Computed values

## C8H4Br6 (P21/c)
r2SCAN+rVV10 shifted to the HSE06 gap results
direct-transition absorption onset at α = 1 × 10⁴ cm⁻¹: 4.30 eV
theoretical E$_{onset}$ − E$_{g}$: 0.20 eV
direct-transition absorption onset at α = 10 × 10⁴ cm⁻¹: 4.41 eV
α at 589 nm (direct transitions only): 0.00 per μm
theoretical maximum power conversion efficiency of a 0.5 μm thick solar cell from direct absorption: 0.0 %